DFT results

compound & space group & method & magnetic moment per atom [μ_B/atom] \\
\hline
MnSb2F8 & No. 14 & PBE+U & 0.46 \\